DFT results

Ta5V2C6Si (R3m), +1% biaxial strain in the (0001) plane by PET-OMat-S (machine-learned potential) => strain-induced change in total energy 3.216 meV per atom, mean in-plane normal stress in the tension-positive convention 4.397 GPa
tetragonal RbKCl₂ (P4/mmm), uniaxial ε_[001] = -2.4%, ε⊥ = 0 by PBE0 => computed minimum vertical band gap 7.031 eV